Calculated properties

DFT-r2SCAN gives NaY(SO4)2 (space group I-4) a calculated band gap of 5.78 eV.

a fit to the RPA's screening (on r²SCAN's bands) gives Ag2MgIn2S5 (silver magnesium indium sulfide) (space group C222_1, no. 20) an inverse range of the screening of 1.22 Å⁻¹.